With r²SCAN+rVV10, we obtain for cubic TiW (100) [bcc (100)]/monoclinic TaTe2 (20-1) an ideal work of separation (W_sep) of 1.99 J/m2, a shortest film–substrate distance of 2.70 Å and a work function of TiW minus that of TaTe2 of -1.14 eV.